compound	symmetry	method	Sn-site bond length averaged over the 5 nearest neighbours [Å]
monoclinic ordered SnSe0.5Te0.5	Cm, No. 8	r2SCAN+rVV10	3.111
monoclinic Sn6S5	C2/m, No. 12	DFT (PBEsol)	2.861